Cd2 S2 Se3 Zn3 (#160)
functional: HSE06
computed smallest direct gap: 1.744 eV

O4 Pt1 Sn1 (#12)
functional: sX-LDA
computed smallest direct gap: 3.947 eV

Cs2AgGaCl6 (Fm-3m), (110) surface, 14.3 Å film
functional: PBEsol
computed smallest direct gap: 1.329 eV

Rb2CdFCl3 (Immm), (100) surface, 11.1 Å film
functional: r2SCAN
computed smallest direct gap: 4.271 eV

Cd2HgSSe2 (I-4m2), (100) surface, 4.3 Å film
functional: HSE06
computed smallest direct gap: 2.405 eV

(110)-oriented Ca1 Hg1 P2 Sr1 surface (#36), 12.3 Å film
functional: HSE06
computed smallest direct gap: 1.321 eV

Ga3 In1 S1 Se3 (#6)
functional: HSE06+D3
computed smallest direct gap: 1.786 eV
hole mass (harmonic mean over directions): 0.380 m_e

(11-20)-oriented As1 Bi1 K6 surface (#187), 5.9 Å film
functional: PBEsol
remark: doubtful: the gap is so narrow that the bands may be crossed or inverted
computed smallest direct gap: 0.128 eV